Crystal  Space group  Case  Theory  Volume [Å³ per atom]
CaPb₂SnTe₄  P4/mmm  -  PBEsol  32.5
Li₂AuSi  F-43m  -  optB88-vdW  14.1
magnesium germanium nitride  R-3m  -  PBEsol+D3  9.5
B₂AsSb  R3m  +2.4% (0001) biaxial strain  PBEsol  16.4